Within r2SCAN+rVV10, filled beta-Mn-type Mo3Ni2N (remark: doubtful: the average over energy may be far from the value at the Fermi level itself, and can even change the other way) is found to have a density of states within about 0.4 eV of the Fermi energy of 0.596 states/eV per atom.

Ta substituting for Hf in HfNbZn2 in P4/mmm (1 in 8) was studied in optB88-vdW, where its density of states within about 0.4 eV of the Fermi energy equals 0.637 states/eV per atom.

Within BEEF-vdW, Pt substituting for Ni (4-fold site) in Ni5B3 in Fmmm (1 in 20) is found to have a density of states within about 0.4 eV of the Fermi energy of 0.513 states/eV per atom.

Au on the Cu site (site 5 of 5) in AgCu7 in P2/m (sublattice concentration 1/28) was studied in r2SCAN meta-GGA, where its density of states within about 0.4 eV of the Fermi energy equals 0.280 states/eV per atom.

Pt on the Co site in Ti2Co6B in Fm-3m (sublattice concentration 1/24) was studied in GGA-PBEsol, where its density of states within about 0.4 eV of the Fermi energy equals 0.718 states/eV per atom, its spin polarization around the Fermi energy equals -17.67 %, its total spin moment ms of the cell equals 7.901 μB and its maximum spin magnetic moment on a single atom equals 0.477 μB.

Sc on the Hf site in Hf2Ti3Si4 in P21/c (sublattice concentration 1/8) was studied in HSE06 hybrid DFT, where its density of states within about 0.4 eV of the Fermi energy equals 0.461 states/eV per atom.

A neutral Rh-site vacancy (site 1 of 3) in Sr3Rh8B6 in Fmmm (supercell of 34 atoms) was studied in HSE06 hybrid DFT, where its density of states within about 0.4 eV of the Fermi energy equals 0.222 states/eV per atom.

Within HSE06 hybrid DFT, Co on the Cu site in YCuBC in P4/nmm (sublattice concentration 1/8) (remark: doubtful: a missing or small moment may come from starting with too little spin, or none) is found to have a density of states within about 0.4 eV of the Fermi energy of 0.180 states/eV per atom.

Neutral antisite Sc on the In sublattice in Sc10In3Te3 in P-62m (supercell of 32 atoms) was studied in HSE06 hybrid DFT, where its density of states within about 0.4 eV of the Fermi energy equals 0.617 states/eV per atom.

Within HISS, Y4AuAl3 in P4/mmm is found to have a density of states within about 0.4 eV of the Fermi energy of 0.408 states/eV per atom.

A neutral Mg-on-Zr antisite in MgZrPdAg in F-43m (32-atom cell) was studied in GGA-PBEsol, where its density of states within about 0.4 eV of the Fermi energy equals 0.628 states/eV per atom.

Within HSE06 hybrid DFT, Cu on the Rh site in YRh4Ge2 in P42/mnm (sublattice concentration 1/16) is found to have a density of states within about 0.4 eV of the Fermi energy of 0.447 states/eV per atom.

Within HSEsol, Nb on the Zr site (next to 3 Si and 4 Zn) in Zr2ZnSi in C2 (sublattice concentration 1/14) is found to have a density of states within about 0.4 eV of the Fermi energy of 0.458 states/eV per atom.

Fe2NiB2 in P4/mbm was studied in HSE06 hybrid DFT, where its density of states within about 0.4 eV of the Fermi energy equals 0.246 states/eV per atom, its spin polarization around the Fermi energy equals -30.42 % and its maximum spin magnetic moment on a single atom equals 2.698 μB.

Neutral antisite Ca on the Ni sublattice in CaNi4Al8 in C2/m (supercell of 26 atoms) was studied in r2SCAN+rVV10, where its density of states within about 0.4 eV of the Fermi energy equals 0.315 states/eV per atom.

Within GGA-PBEsol, neutral antisite Si on the Cr sublattice in LaCr2Si2C in P4/mmm (supercell of 24 atoms) is found to have a density of states within about 0.4 eV of the Fermi energy of 0.625 states/eV per atom, a spin polarization around the Fermi energy of 6.27 %, a total spin moment ms of the cell of 2.338 μB and a maximum spin magnetic moment on a single atom of 0.661 μB.